{"formula": "adsorbed Ru(PF3)3 on Al/Ru-terminated RuAl(110)", "xc": "rev-vdW-DF2", "remark": "this method missed its lab check", "formation energy taking Ru(s), HF(g), PH3(g) and H2(g) as the reference states [eV]": -7.43}
{"formula": "bare cubic TaN(100), distorted", "case": "Ga atom (bonded to 3 C, and to N of the surface) of intact adsorbed GaEt3, coverage 0.65 per nm²", "xc": "r²SCAN ΔSCF on r²SCAN+rVV10 geometries", "remark": "not checked against measurements; the thin slab distorts; the surface is metastable, as it has a lower form; the slab is probably too thin, so it may be 0.4 eV off", "ΔBE(Ga 2p3/2) + Φ(adsorbate-free surface), relative to Ga coordinated to 3 C in gaseous GaEt3 [eV]": -2.37, "initial-state part of the Ga 2p3/2 shift (relative to Ga bonded to 3 C in gaseous GaEt3, after adding the adsorbate-free surface's work function) [eV]": -0.23, "final-state (screening) part of the Ga 2p3/2 shift (relative to Ga bonded to 3 C in gaseous GaEt3, after adding the adsorbate-free surface's work function) [eV]": -2.14}
{"formula": "a single Ni adatom on Mg(0001)", "xc": "PBEsol", "remark": "the same calculation in r2SCAN+rVV10 missed its lab check on barriers; the adatom is metastable, as it's lower once it enters or rearranges the surface", "ΔE_hop, easy direction [eV]": 0.103}
{"formula": "4H-SiC (P63mc) with Zn on 6.25% of the Si sites (3.0×10²¹ cm⁻³)", "case": "periodic array of neutral dopants, site beside 4 C (hexagonal), at the undoped r2SCAN lattice, site symmetry 3m, no spin-orbit coupling", "xc": "HSE06 on r²SCAN geometries", "remark": "not checked against measurements; another form is close in energy, and other methods may prefer it; its carriers are neither clearly free nor bound; the valence band edge is ill-defined", "calculated mean position of the second-lowest minority-spin-channel impurity band within the gap with respect to the valence-band top [eV]": 0.70, "calculated lower edge of the second-lowest minority-spin impurity band in the band gap relative to the VBM [eV]": 0.08, "calculated top of the second-lowest minority-spin impurity band in the band gap, measured from the valence-band maximum [eV]": 1.13, "filled fraction of the second-lowest in-gap impurity band (minority spin) [%]": 14, "percentage of the second-lowest minority-spin in-gap impurity band on Zn [%]": 18, "contribution from atoms neighbouring the Zn impurity to the second-lowest-lying minority-spin defect band in the gap [%]": 57}
{"formula": "Aurivillius-phase SrBi2Ta2O9", "sg": "Cmc21", "case": "In on Bi's site", "xc": "r²SCAN with HSE06 band edges", "remark": "a further charge may be stable; a lower state may be missing", "lowest stable charge state [e]": -2}
{"formula": "scission of surface-bound Co(PF3)4 into surface-bound Co(PF3)3 and PF3 on the Co/Si termination of CoSi2(110)", "xc": "rev-vdW-DF2", "remark": "this method puts whole depositions too far uphill", "ΔE_rxn (species adsorbed separately) [eV]": -2.90}
{"formula": "bond scission step CH3CN* → CH2CN* + H* on the Al/Co-terminated (110) facet of CoAl decorated with Al adatoms at 14.3 nm⁻²", "case": "0.91 nm² of surface per periodic cell", "xc": "rev-vdW-DF2", "dTS(C-H), breaking bond [Å]": 1.59, "abs(ν_imag) at the TS, rigid slab [1/cm]": 1055, "Bader charge on the adsorbate in the transition state (net) [e]": -2.90, "zero-point vibrational energy correction to the forward reaction barrier [eV]": -0.19}
{"formula": "ordered Hf0.5Zr0.5O2", "sg": "#7", "case": "silver on the hafnium site, polar orthorhombic phase, Hf and Zr in alternate (001) planes, charge -2, spin 1/2, about C1 symmetry, nucleus: O with 1 Hf at 2.06 Å, 1 Zr at 2.06 Å and 1 Ag at 2.10 Å, 2.1 Å from the atom with the most spin", "xc": "DD-PBE0 on HSE06 geometries", "isotropic ¹⁷O HFCC [MHz]": -57.8, "¹⁷O dipolar hyperfine coupling T (A∥ = a_iso + 2T) [MHz]": -21.5, "¹⁷O quadrupole coupling constant [MHz]": -3.59, "Voronoi atomic spin population ρ [electrons]": 0.129}
{"formula": "added helium atom in amorphous W2N", "case": "in one cell, at the highest saddle of the easiest endless path, with nearby atoms W 1.74, N 1.86, N 1.98 Å away", "xc": "r2SCAN", "remark": "a learned potential made the glass", "Bader charge on He [e]": -0.09, "approximate partial volume of He [Å^3]": 10.7, "largest displacement magnitude among host atoms (on N) [Å]": 0.50}
{"formula": "clean (0001) surface of Co", "case": "reaction ZnEt* → Zn* + Et* (further dissociation; following ZnEt2 → ZnEt* + Et*; the grafted Zn is bonded to three Co of the surface), cell cross-section 0.84 nm² parallel to the surface", "xc": "RPBE//r²SCAN+rVV10", "remark": "not checked against measurements", "forward activation energy [eV]": 1.19, "reverse barrier [eV]": 0.42}
{"formula": "Ni segregated to the (21-31) twin boundary of hcp Ru", "case": "areal solute density 1/0.93 nm⁻²", "xc": "PBEsol", "remark": "the same calculation in r2SCAN missed its lab check", "solute segregation energy to the lowest-energy site from a substitutional site in bulk Ru (negative if bound) [eV]": -0.61}
{"formula": "tantalum hemicarbide", "sg": "#164", "case": "cadmium diffusing by the vacancy mechanism, Ta-site substitutional–vacancy pair, vacancy also on the Ta site", "xc": "RPBE on r²SCAN geometries", "remark": "not checked against measurements; activation energies built on it missed their lab check", "in-plane migration barrier, (001) plane [eV]": 3.90, "upper limit on the migration energy for diffusion in all three dimensions [eV]": 6.15, "highest saddle-point energy for solute jumps, relative to the most stable solute–vacancy pair [eV]": 2.14}
{"formula": "bare (110) face of GaAs", "case": "N atom (bonded to 2 C and Hf; one of 2 alike) of intact adsorbed Hf(NMe2)4, at a coverage of 0.74/nm²", "xc": "PBEsol ΔSCF on r²SCAN+rVV10 geometries", "remark": "its lab check passed, but had no case like this", "N 1s BE (vs. E_vac of the adsorbate-free surface, one-point calibration to experiment) [eV]": 403.30}
{"formula": "amorphous In-Ga-Zn oxide (In:Ga:Zn = 3:2:1)", "case": "O atom (bonded to 2 In and 2 Ga; 2.78 Å from the defect) at an O vacancy holding two H (charge 0; as two H on metals; the missing O was bonded to 2 In and 1 Ga; nearest metals Ga at 2.0 Å, In at 2.0 Å, In at 2.2 Å, Ga at 3.2 Å and Ga at 3.4 Å)", "xc": "HSE06 on r²SCAN geometries", "remark": "such values missed their lab check; a learned potential made the glass", "¹⁷O C_Q [MHz]": -1.41}
{"formula": "an extra Cl atom in amorphous TiN", "case": "in one cell, at the highest saddle of the easiest endless path, with nearby atoms Ti 2.23, Ti 2.39, Ti 2.46, Ti 2.54, N 2.55, Ti 2.66, Ti 2.76 Å away, without zero-point energy", "xc": "RPBE on rescaled r²SCAN geometries", "remark": "not checked against measurements; one hop may have a higher saddle; the chain of hops may not join up in DFT; for H in metallic glasses such barriers are mostly above the measured ones; a learned potential made the glass", "per-atom permeation barrier relative to gaseous Cl2 [eV]": 2.76}
{"formula": "wurtzite ZnO", "sg": "P63mc", "case": "Cu on Zn's site next to Si on Zn's site, charge +2, C1 symmetry, local vibrational mode: the 2nd highest of 4", "xc": "r2SCAN", "remark": "its lab check passed, but had no case like this", "change in harmonic wavenumber when the defect's silicon-28 atom is replaced by silicon-30 [1/cm]": -12.1}
{"formula": "Sn_5/β-Si3N4(10-10), NH2 density 4.5 nm⁻², NH density 4.5 nm⁻²", "case": "most stable isomer not lying flat on the surface", "xc": "r²SCAN+rVV10", "minimum Sn–Sn distance within the cluster [Å]": 2.82, "minimum distance to surface N atoms [Å]": 2.37, "total Bader charge of the cluster [e]": -0.09, "ms of the cluster (Hirshfeld, net) [μ_B]": 0.0, "metal–support adhesion energy of the whole cluster, with the free cluster held in its adsorbed shape (positive if bound) [eV]": 2.09}
{"formula": "amorphous mixed oxide of indium, gallium and zinc in the atomic proportions 1:1:2", "case": "Ga atom (bonded to 4 O; 3.17 Å from the defect) at an O vacancy with one H 3.1 Å away (charge -1; as H on metal; the missing O was bonded to 2 Ga and 1 Zn; the metals nearest to the vacant site are In at 1.8 Å, Zn at 2.1 Å, Ga at 2.7 Å, In at 3.0 Å and Ga at 3.1 Å)", "xc": "r2SCAN", "remark": "such values missed their lab check; a learned potential made the glass; it may ionize in a larger cell; metals trap two of the electrons, and in HSE06 such forms are almost never as stable as charge +1", "⁷¹Ga quadrupole coupling constant (C_Q) [MHz]": -12.2, "quadrupolar asymmetry parameter ηQ": 0.25}
{"formula": "ordered In0.25Al0.75P", "sg": "#215", "case": "molybdenum interstitial defect, ordered alloy", "xc": "r2SCAN", "shortest Mo–Al bond length, q = +3 [Å]": 2.64, "shortest Mo–Al bond length, q = +2 [Å]": 2.56, "shortest Mo–Al bond length, q = +1 [Å]": 2.53, "shortest Mo–Al bond length, q = 0 [Å]": 2.51}
{"formula": "bare tantalum (110) substrate", "case": "band of the C-H stretch of CH bonded to two C and two Ta (4 modes per cell) at the reacting site after the step RuCp2 → Ru(C5H5)* + C5H5*, cell covering 1.2 square nanometres", "xc": "r²SCAN+rVV10", "remark": "the product may have lower forms", "mean length of the bonds involved in the stretch [Å]": 1.092, "longitudinal interatomic force constant (Cartesian IFC) of the bond [eV/Å²]": 30.3}
{"formula": "α-alumina", "sg": "#167", "case": "complex formed by carbon on the oxygen site and silicon on the aluminum site, charge -3, atom: Si with 1 C at 1.70 Å and 2 O at 1.80 Å, part of the defect", "xc": "r2SCAN", "ground-state Bader charge of Si [e]": 1.61}
{"formula": "amorphous In-Ga oxide (In:Ga = 1:5)", "case": "Ga atom (bonded to 5 O at 1.87 to 2.11 Å), defect-free, quenched sample 6", "xc": "r²SCAN with semicore states", "remark": "such values missed their lab check; a learned potential made the glass", "⁷¹Ga quadrupole coupling constant (C_Q) [MHz]": 14.1}
{"formula": "Q³ α-cristobalite SiO2(101) surface (4.9 SiOH nm⁻²)", "case": "band of the O-H stretch of weakly hydrogen-bonded OH bonded to Hf (one mode per cell) at the reacting site before the step O-Hf(C5H5)(OH)2* + H2O → O-Hf(OH)3* + CpH (earlier: HfCp(NMe2)3 binds at O-H and loses NMe2 as HNMe2, then H2O replaces the grafted group's NMe2 with OH, releasing HNMe2 (twice)), cell covering 1.6 square nanometres", "xc": "PBEsol", "mean length of the bonds involved in the stretch [Å]": 0.984}
{"formula": "4H-silicon carbide", "case": "complex formed by vanadium on the silicon site and a hydrogen interstitial defect, 4H polytype, charge +1, spin 1/2, on the quasi-cubic site of Si, about C1 symmetry, nucleus: H with 1 C at 1.09 Å and 1 V at 1.85 Å, part of the defect, 1.85 Å from the atom with the most spin", "xc": "HSE06", "isotropic component of the ¹H hyperfine tensor [MHz]": -6.05, "axial component b of the ¹H hyperfine tensor (with A∥ = a + 2b) [MHz]": 12.9, "Voronoi atomic spin population ρ [electrons]": 0.023, "integrated s spin density inside the atomic PAW sphere [electrons]": -0.001, "net p-electron spin within the atom's projector augmented-wave sphere [electrons]": 0.001}